Compound	Symmetry	System	Theory	Result	lab value
ordered ZnSe0.5Te0.5	R3m, No. 160	+1.5% biaxial strain in the (0001) plane	Stillinger-Weber (force field)	energy relative to the unstrained cell 5.146 meV/atom; mean in-plane stress, positive in tension 2.050 GPa	-
Mg2CdHg3O6 (magnesium cadmium mercury oxide)	R3, No. 146	-	MACE-MPA-0 (machine-learned potential)	volume 15.9 Å³/atom	-
NiZnO2 (nickel zinc oxide)	Cm, No. 8	-	DFT-PBEsol	energy of formation -0.96 eV/atom	-
Co	Im-3m, No. 229	-	DFT (LDA)	net moment 1.61 μB/atom	saturation moment per atom 1.41 μB (bcc)
cubic TiBaO3	-	+1.5% biaxial strain in the (001) plane	GW (G0W0@LDA)	computed band gap 3.00 eV	unstrained TiBaO3 (Pm-3m): band gap 3.41 eV (thermal gap from high-temperature equilibrium conductivity (above 600 C), conductivity minimum vs PO2)
MgSn3O4 (magnesium tin oxide)	I4mm, No. 107	-	rev-vdW-DF2	energy of formation -1.69 eV/atom	-
PbHgSTe	P3m1, No. 156	-	DFT (LDA)	energy of formation -0.25 eV/atom	-
AuSbAsBr	R3m	-	AM05	energy of formation 0.05 eV/atom	-
NaNiVO4 (sodium nickel vanadium oxide)	Cmcm, No. 63	-	PBE+U	lattice constant a 5.653 Å; lattice constant b 8.857 Å; lattice constant c 6.790 Å	-
YBa2NbO6 (yttrium barium niobium oxide)	P4/mmm, No. 123	-	MACE-MPA-0 (machine-learned potential)	bulk modulus 122 GPa	-
TaSeS	-	nanosheet	DFT-PBE	lattice constant a 5.888 Å; mean distance to the nearest neighbour 2.522 Å; height between the outermost atoms 3.486 Å	-
Fe5Ni	P-6m2	on the lattice of Ru5Ni	DFT-PBEsol	density of states within about 0.2 eV of the Fermi level 1.463 states/eV per atom; spin polarisation near the Fermi level -75.90 %; largest spin moment on one atom 2.730 μB	-